Compound  Space group  Functional  Result
cubic CsRb3H4  Pm-3m  PBEsol  electron effective mass 0.47 m_e
TaNbC2  P4/mmm  PBE  density of states within about 0.4 eV of the Fermi level 0.330 states/eV per atom